DFT results

crystal  case  theory  net spin moment of the cell [μB]  largest spin moment on one atom [μB]
spinel ZnCo2O4  neutral zinc-on-cobalt antisite (Zn_Co), 28-atom cell  r2SCAN meta-GGA  1  0.254